Crystal & Symmetry & Case & Functional & Remark & Result \\
\hline
H-type lanthanum pyrosilicate & - & +1.6% strain applied along the [010] axis & HSE06 & - & theoretical direct gap E$_{g}$,dir 6.831 eV \\
BaPbNCl & #25 & at 1.5 GPa & r2SCAN & - & largest Pb–ligand distance in the first coordination shell 2.312 Å; volume change -3.848 % \\
Ge6PbSe8 & R-3 & - & r2SCAN & - & theoretical energy band gap 0.00 eV \\
ordered Ba$_{3}$Hf$_{0.5}$Ti$_{1.5}$O$_{7}$ & #38 & - & PBEsol & - & volume per atom 14.3 Å³/atom \\
K$_{2}$CaCd$_{2}$Te$_{4}$ & #12 & - & MACE-MPA-0+D3(BJ) (machine-learned potential) & - & B$_{0}$ 20 GPa \\
LaHfNO2 & Pmma & - & r2SCAN+rVV10 & - & electron effective mass m* 0.54 m₀ \\
HgAl2Po4 & I-4 & - & r2SCAN & - & heat of formation -0.27 eV/atom \\
GeSiC & #164 & - & rev-vdW-DF2 & - & volume per atom 15.0 Å³/atom \\
SnPb$_{3}$ & #59 & - & LDA & doubtful: it includes the strain energy of another functional's geometry & heat of formation 0.24 eV/atom \\
niobium monoarsenide & #63 & - & AM05 & doubtful: it includes the strain energy of another functional's geometry & heat of formation -0.65 eV/atom \\
KReBr$_{6}$ & #148 & -3% biaxial strain in (0001), no Poisson relaxation & PBEsol & - & magnetic moment per atom 0.25 μB per atom \\
AgNCO & #11 & at 3 GPa & HSE06+D3 & - & electron effective mass m* 1.66 m₀ \\
NaLi2AcBi2 & P-3m1 & - & PBEsol & - & volume per atom 26.5 Å³/atom \\
C$_{7}$H$_{5}$As & #7 & - & optB88-vdW & - & electron effective mass m* 2.15 m₀ \\
ordered PbS$_{0.25}$Se$_{0.5}$Te$_{0.25}$ & #22 & - & mTASK & - & 50th-percentile optical transition energy 3.572 eV \\
Hf$_{4}$NbN$_{4}$ & #87 & at 10 GPa & r2SCAN & - & theoretical energy band gap 0.00 eV \\